4H-SiC, C on the Si site paired with C on the Si site (C_Si–C_Si), 4H polytype, charge +1, spin 1/2, on the quasi-cubic site of Si and the quasi-cubic site of Si, about C1 symmetry, nucleus: C with 1 C at 1.66 Å and 3 Si at 1.92 to 1.94 Å, 2.51 Å from the atom with the most spin by DD-PBE0 on HSE06 geometries => isotropic ¹³C hyperfine coupling a 49.4 MHz, axial ¹³C hyperfine coupling b (A∥ = a + 2b) 5.87 MHz, net spin on the atom (in its Voronoi cell) 0.056 electrons